r²SCAN predicts that a Ga atom (bonded to 5 O; 2.53 Å from the defect) at an O vacancy holding one H (charge +1; as H on metal; the missing O was bonded to 3 Ga; nearest metals Ga at 1.7 Å, Ga at 2.5 Å, Ga at 2.6 Å, Ga at 3.6 Å and Ga at 3.6 Å) in amorphous Ga2O3 (remark: such values missed their lab check; a learned potential made the glass; includes a lasting rearrangement of the glass) has a C_Q(⁷¹Ga) of 24.7 MHz and an EFG asymmetry parameter η of 0.14.

r²SCAN predicts that a Ga atom (bonded to 5 O at 1.89 to 2.02 Å) in amorphous In-Ga-Zn oxide (In:Ga:Zn = 1:1:2) (defect-free, quenched sample 4) (remark: such values missed their lab check; a learned potential made the glass) has a C_Q(⁷¹Ga) of -23.6 MHz and an EFG asymmetry parameter η of 0.80.

HSE06 on r²SCAN geometries gives a Ga atom (bonded to 4 O at 1.83 to 1.91 Å) in In-Ga-Zn oxide (amorphous, 4:2:3 metal atomic ratio) (defect-free, quenched sample 5) (remark: such values missed their lab check; a learned potential made the glass) a C_Q(⁷¹Ga) of -14.2 MHz.

HSE06 on r²SCAN geometries gives a Ga atom (bonded to 4 O and 1 H; to 4 O without the defect; 2.03 Å from the defect) at interstitial H (charge -1; as H on metal; nearest metals Ga at 1.6 Å, Ga at 2.0 Å, In at 2.6 Å, Zn at 3.5 Å and Zn at 3.5 Å) in amorphous InGaZnO4 (cooled at 270 K/ps) (remark: such values missed their lab check; a learned potential made the glass; usually not the lowest form at this charge) a C_Q(⁷¹Ga) of -35.6 MHz.

LAK on r²SCAN geometries predicts that a Ga atom (bonded to 4 O at 1.84 to 2.00 Å) in In-Ga-Zn oxide (amorphous, 2:3:1 metal atomic ratio) (defect-free, quenched sample 1) (remark: such values missed their lab check; a learned potential made the glass; the sign means little, as η is near 1) has a C_Q(⁷¹Ga) of -18.1 MHz.

HSE06 on r²SCAN geometries gives a Ga atom (bonded to 6 O; 3.96 Å from the defect) at an O vacancy (charge 0; the missing O was bonded to 1 In and 2 Ga; nearest metals Ga at 1.2 Å, In at 1.9 Å, Ga at 2.1 Å, Ga at 3.3 Å and Zn at 3.4 Å) in In-Ga-Zn oxide (amorphous, 2:1:2 metal atomic ratio) (remark: such values missed their lab check; a learned potential made the glass; it may ionize in a larger cell) a C_Q(⁷¹Ga) of 12.7 MHz.

r²SCAN gives a Ga atom (bonded to 4 O; 3.58 Å from the defect) at an O vacancy (charge +2; the missing O was bonded to 2 In and 2 Zn; nearest metals Zn at 2.2 Å, Zn at 2.7 Å, In at 2.9 Å, Ga at 3.1 Å and Ga at 3.1 Å) in In-Ga-Zn oxide (amorphous, 3:1:1 metal atomic ratio) (remark: such values missed their lab check; a learned potential made the glass) a C_Q(⁷¹Ga) of 8.0 MHz and an EFG asymmetry parameter η of 0.84.

HSE06 on r²SCAN geometries gives a Ga atom (bonded to 4 O; 3.72 Å from the defect) at an O vacancy holding one H (charge +1; as H on metal; the missing O was bonded to 2 Ga and 1 Zn; nearest metals Zn at 1.9 Å, Ga at 2.1 Å, Ga at 2.2 Å, Ga at 3.2 Å and Zn at 3.2 Å) in amorphous Ga-Zn oxide (Ga:Zn = 1:1) (remark: such values missed their lab check; a learned potential made the glass) a C_Q(⁷¹Ga) of 15.3 MHz.

LAK on r²SCAN geometries predicts that a Ga atom (bonded to 4 O; to 5 O without the defect; 3.84 Å from the defect) at an O vacancy (charge +2; the missing O was bonded to 2 In, 1 Ga and 1 Zn; nearest metals Ga at 2.1 Å, In at 2.3 Å, Zn at 2.5 Å, In at 2.7 Å and Ga at 3.6 Å) in In-Ga-Zn oxide (amorphous, 1:3:2 metal atomic ratio) (remark: such values missed their lab check; a learned potential made the glass; includes a lasting rearrangement of the glass) has a C_Q(⁷¹Ga) of 19.6 MHz.

HSE06 on r²SCAN geometries gives a Ga atom (bonded to 4 O; 3.15 Å from the defect) at interstitial H (charge -1; as H on metal; nearest metals In at 1.9 Å, Zn at 1.9 Å, Zn at 2.4 Å, In at 2.5 Å and Ga at 3.2 Å) in In-Ga-Zn oxide (amorphous, 5:1:6 metal atomic ratio) (remark: such values missed their lab check; a learned potential made the glass; usually not the lowest form at this charge) a C_Q(⁷¹Ga) of -19.2 MHz.

LAK on r²SCAN geometries gives a Ga atom (bonded to 4 O; 3.62 Å from the defect) at an O vacancy (charge 0; the missing O was bonded to 1 In, 1 Ga and 1 Zn; nearest metals Ga at 1.6 Å, Zn at 1.8 Å, In at 2.0 Å, Zn at 3.4 Å and Ga at 3.5 Å) in In-Ga-Zn oxide (amorphous, 1:2:1 metal atomic ratio) (remark: such values missed their lab check; a learned potential made the glass) a C_Q(⁷¹Ga) of 19.4 MHz.

r²SCAN gives a Ga atom (bonded to 4 O; 3.82 Å from the defect) at an O vacancy (charge 0; the missing O was bonded to 3 Ga; nearest metals Ga at 1.4 Å, Ga at 1.6 Å, Ga at 2.3 Å, Zn at 3.2 Å and Ga at 3.3 Å) in a-GaZnO (Ga:Zn = 2:1) (remark: such values missed their lab check; a learned potential made the glass) a C_Q(⁷¹Ga) of 23.8 MHz and an EFG asymmetry parameter η of 0.78.

HSE06 on r²SCAN geometries gives a Ga atom (bonded to 5 O; 3.45 Å from the defect) at interstitial H (charge -1; as H on metal; nearest metals Ga at 1.7 Å, In at 2.0 Å, Ga at 2.7 Å, In at 3.3 Å and In at 3.3 Å) in a-InGaO (In:Ga = 1:1) (remark: such values missed their lab check; a learned potential made the glass; usually not the lowest form at this charge) a C_Q(⁷¹Ga) of -18.9 MHz.

LAK on r²SCAN geometries gives a Ga atom (bonded to 4 O; 3.50 Å from the defect) at an O vacancy holding one H (charge +1; as H on metal; the missing O was bonded to 2 In and 1 Ga; nearest metals In at 2.1 Å, In at 2.4 Å, Zn at 2.6 Å, Ga at 2.7 Å and Zn at 3.1 Å) in In-Ga-Zn oxide (amorphous, 2:1:1 metal atomic ratio) (remark: such values missed their lab check; a learned potential made the glass) a C_Q(⁷¹Ga) of -20.1 MHz.

r²SCAN predicts that a Ga atom (bonded to 4 O; 3.41 Å from the defect) at interstitial H (charge -1; as H on metal; nearest metals Zn at 1.6 Å, Zn at 1.8 Å, Zn at 2.8 Å, Zn at 3.2 Å and Ga at 3.3 Å) in a-GaZnO (Ga:Zn = 1:2) (remark: such values missed their lab check; a learned potential made the glass; usually not the lowest form at this charge; includes a lasting rearrangement of the glass) has a C_Q(⁷¹Ga) of -9.6 MHz and an EFG asymmetry parameter η of 0.22.

LAK on r²SCAN geometries predicts that a Ga atom (neighbours O at 1.83, 1.89, 2.01 and 2.16 Å; H at 1.58 Å; nearest metal In at 2.90 Å; 1.58 Å from the defect) at an O vacancy holding one H (charge +1; as H on metal; the missing O was bonded to 1 Ga and 3 Zn; nearest metals Ga at 1.7 Å, Zn at 1.9 Å, Zn at 2.5 Å, Zn at 2.6 Å and Zn at 3.2 Å) in In-Ga-Zn oxide (amorphous, 1:1:4 metal atomic ratio) (remark: such values missed their lab check; a learned potential made the glass; includes a lasting rearrangement of the glass) has a C_Q(⁷¹Ga) of -20.9 MHz and an EFG asymmetry parameter η of 0.85.

r²SCAN predicts that a Ga atom (bonded to 4 O at 1.82 to 1.95 Å) in a-InGaO (In:Ga = 2:1) (defect-free, quenched sample 2) (remark: such values missed their lab check; a learned potential made the glass) has a C_Q(⁷¹Ga) of 25.5 MHz and an EFG asymmetry parameter η of 0.25.

r²SCAN predicts that a Ga atom (bonded to 5 O at 1.84 to 2.11 Å) in amorphous In-Ga-Zn oxide (In:Ga:Zn = 3:2:1) (defect-free, quenched sample 1) (remark: such values missed their lab check; a learned potential made the glass) has a C_Q(⁷¹Ga) of 20.4 MHz and an EFG asymmetry parameter η of 0.40.

HSE06 on r²SCAN geometries predicts that a Ga atom (bonded to 6 O; to 4 O without the defect; 3.95 Å from the defect) at interstitial H (charge -1; as H on metal; nearest metals In at 1.9 Å, In at 2.0 Å, Zn at 2.8 Å, In at 2.9 Å and Ga at 3.2 Å) in In-Ga-Zn oxide (amorphous, 1:4:1 metal atomic ratio) (remark: such values missed their lab check; a learned potential made the glass; usually not the lowest form at this charge) has a C_Q(⁷¹Ga) of 26.6 MHz.

LAK on r²SCAN geometries gives a Ga atom (bonded to 4 O; 2.55 Å from the defect) at interstitial H (charge -1; as H on metal; nearest metals Ga at 1.7 Å, Ga at 2.0 Å, Ga at 2.5 Å, Zn at 2.9 Å and Ga at 3.1 Å) in a-GaZnO (Ga:Zn = 5:1) (remark: such values missed their lab check; a learned potential made the glass; usually not the lowest form at this charge) a C_Q(⁷¹Ga) of -14.3 MHz.

LAK on r²SCAN geometries predicts that a Ga atom (bonded to 5 O; to 4 O without the defect; 2.91 Å from the defect) at interstitial H (charge -1; as a hydroxyl; nearest metals In at 2.6 Å, In at 2.7 Å, Ga at 2.9 Å, Ga at 3.0 Å and Ga at 3.2 Å) in amorphous In-Ga oxide (In:Ga = 1:2) (remark: such values missed their lab check; a learned potential made the glass; metals trap two of the electrons, and in HSE06 such forms are almost never as stable as charge +1; includes a lasting rearrangement of the glass; the sign means little, as η is near 1) has a C_Q(⁷¹Ga) of 16.7 MHz.

LAK on r²SCAN geometries predicts that a Ga atom (bonded to 4 O; 3.87 Å from the defect) at interstitial H (charge +1; as a hydroxyl; nearest metals Zn at 2.3 Å, Zn at 2.3 Å, In at 2.6 Å, In at 2.9 Å and In at 3.0 Å) in In-Ga-Zn oxide (amorphous, 3:1:2 metal atomic ratio) (remark: such values missed their lab check; a learned potential made the glass) has a C_Q(⁷¹Ga) of -15.8 MHz.